Computed values

## single H substituting for one O in amorphous In–Ga oxide of composition In:Ga = 1:1
HISS results
remark: a learned potential made the glass; not checked against measurements; some of its traps are shallow in r2SCAN, and may ionise in a larger cell
site-to-site standard deviation of the +1/-1 thermodynamic transition level: 0.38 eV
standard deviation of the (+1/-1) charge transition level over sites, after any downhill hop in each charge state: 0.34 eV

## MoO2Cl2 adsorbed on Ru(0001), with a quarter layer of O in hcp hollows (2×2), coverage 0.99 per nm², intact
r2SCAN+rVV10 results
remark: at best metastable, as a reacted form is lower in r2SCAN+rVV10
adsorbate net charge from Bader analysis: -0.50 e
ΔΦ_ads: 0.42 eV
absolute Hirshfeld spin moment of the adsorbate: 0.73 μB

## 4H-CSi, pair made of oxygen at the carbon position and a vacant silicon site, 4H polytype, charge +1, spin 3/2, on the hexagonal site of C and the quasi-cubic site of Si, about Cs symmetry, nucleus: C with 4 Si at 1.88 to 1.90 Å, 2.9 Å from the atom with the most spin, mean of 4 alike
DD-PBE0 on HSE06 geometries results
remark: a state with opposed spins is lower; not HSE06's ground state
¹³C Fermi contact term a: 6.65 MHz
axial component b of the carbon-13 hyperfine tensor (A∥ = a + 2b): 1.66 MHz
N↑ − N↓ in the atom's Voronoi cell: 0.046 electrons

## zinc-blende InP (F-43m, No. 216), vacant indium site, total spin moment of 1 μB in the -2 charge state and 0 μB in the -3 charge state
r²SCAN results
generalized coordinate change ΔQ, charge states -2/-3: 3.90 amu^½ Å
maximum atomic displacement between charge states -2 and -3: 0.32 Å

## gas-phase reaction Ru(PF3)4 → Ru(PF3)3 + PF3
ωB97M(2)//PBE0-D3(BJ) results
remark: this method missed its lab check; a ground state's spin is unsure
DH_298 (bond dissociation enthalpy): 188.0 kJ mol⁻¹

## α-cristobalite SiO2(101) with 4.9 F per nm², surface F atom (bonded to Si, and to Hf of the adsorbate; level with the adsorbate-free surface's top heavy atom) beside intact adsorbed HfCl4, coverage 0.61 per nm²
r2SCAN on r2SCAN+rVV10 geometries results
Bader effective charge of fluorine in the ground state: -0.85 e
net Bader charge of the core-ionized fluorine atom, core-hole charge included: -0.04 e

## [1-10] symmetric tilt grain boundary with (114) boundary plane in C11b MoSi2
PBEsol results
remark: not checked against measurements
ideal work of separation: 3.89 J m-2

## an isolated pair of neutral Si and Hf atoms, lowest electronic state found, head-on collision, by centre-of-mass energy
scalar-relativistic ωB97M-V results
remark: not checked against measurements
apsis of the collision at 300 eV: 0.790 Å
apsis of the collision at 1000 eV: 0.558 Å
apsis of the collision at 3000 eV: 0.3894 Å

## SiH4 adsorbed on the Si-terminated NbSi2(10-12) surface
rev-vdW-DF2 results
remark: this method missed its lab check; some starts fell apart, so it may be short-lived
ΔE_ads (negative for stable adsorption): -0.85 eV

## c-BN, carbon interstitial, q = +1, 1 unpaired spin, defect density 1e20 cm⁻³, without phonon-carrier scattering
HSE06 (partly with r2SCAN force constants) + T-matrix and Boltzmann transport results
remark: the same calculation in r2SCAN missed its lab check on dopants that give free carriers; the defect's scattering is probably a little low; leaves out scattering by the defect's spin or reorientation; from a small supercell, whose images affect the defect strongly
mean inverse phonon lifetime at 3 THz from defect-induced force-constant changes alone: 0.31 ns⁻¹
mean inverse phonon lifetime at 4 THz from defect-induced force-constant changes alone: 1.1 ns⁻¹
mean inverse phonon lifetime at 6 THz from defect-induced force-constant changes alone: 8.0 ns⁻¹
mean inverse phonon lifetime at 8 THz from defect-induced force-constant changes alone: 44 ns⁻¹
mean inverse phonon lifetime at 12 THz from defect-induced force-constant changes alone: 180 ns⁻¹
mean inverse phonon lifetime at 16 THz from defect-induced force-constant changes alone: 110 ns⁻¹

## Ni in place of one Rh atom in the top plane of the Rh(110) surface
r2SCAN+rVV10 on rescaled rev-vdW-DF2 geometries results
remark: the same calculation in rev-vdW-DF2 missed its lab check on pure metals
Ni-for-Rh replacement energy (reference states: ferromagnetic solid for Ni, elemental solid for Rh): -0.02 eV
segregation energy E_seg with respect to the same type of site at a depth of 5.2 Å (negative if this site is favoured): -0.22 eV

## the gas-phase reaction ZnCl2(OMe2) → ZnCl2 + Me2O
ωB97M(2)//PBE0-D3(BJ) results
remark: not checked against measurements
DH_298 (bond dissociation enthalpy): 71.1 kJ mol⁻¹